{"compound": "TaNb2MoS8", "space_group": "#187", "system": "neutral S-site vacancy (site 4 of 4), 48 atoms/cell", "method": "r2SCAN+D3(BJ)", "remark": "doubtful", "D(E) averaged from about 0.4 eV below to about 0.4 eV above EF [states/eV per atom]": 0.297, "electron spin polarization in an energy window around EF [%]": -33.55, "total spin moment per cell [μ_B]": 6.586}
{"compound": "WCo2Al(110) surface", "space_group": "#123", "system": "film thickness 9.6 Å", "method": "PBEsol", "surface energy σ [J m⁻²]": 3.04}
{"compound": "AlB2(11-20) surface", "space_group": "#191", "system": "film thickness 6.0 Å", "method": "HSE06", "computed band gap Eg [eV]": 0.00}
{"compound": "Hf2ZrNbN4", "space_group": "#166", "method": "MS-B86bl", "D(E) averaged from about 0.2 eV below to about 0.2 eV above EF [states/eV per atom]": 0.337}
{"compound": "H2CuFe2As2O10", "space_group": "P-1", "system": "neutral O vacancy (next to 1 H), 34-atom cell", "method": "r2SCAN", "remark": "not the ground state", "average nearest-neighbor outward relaxation at the defect site [Å]": -1.087, "max. displacement of host atoms [Å]": 1.137}
{"compound": "Rb2K2BeAs2", "system": "(11-20) surface slab, roughly 8 angstroms thick, using the ordered phase's crystallographic axes, outermost beryllium atoms replaced by iron", "method": "r2SCAN", "ionization potential (IP) [eV]": 2.64}
{"compound": "Ga9NAs8", "space_group": "#157", "system": "neutral As-site vacancy (site 1 of 3), 36-site supercell, all Δμ = 0 relative to the elemental phases", "method": "PET-OMat-S (machine-learned potential)", "formation enthalpy [eV]": 2.58}
{"compound": "BiInO3", "space_group": "Pnma", "system": "(001) surface, 11.2 Å film", "method": "PBEsol", "CBM depth below vacuum [eV]": 2.95}